r²SCAN gives SmPt₄In(110) (F4̄3m, cubic) (top layer a half-occupied layer of Pt, then SmPt₂In) a work function Φ of 4.16 eV.

r²SCAN gives filled skutterudite LaRu₄P₁₂(110) (top layer a half-occupied layer of P, then 2 P) a work function Φ of 4.86 eV.

r²SCAN gives Ba₆PdAg(101̄0) (P3̄1c, trigonal) (top layer Ba₄Ag, then Ba₄Pd₂) a work function Φ of 2.39 eV.

r²SCAN predicts that MnRhAs₂(010) (Pmc2₁, orthorhombic) (top layer As, then Mn) has a work function Φ of 4.89 eV.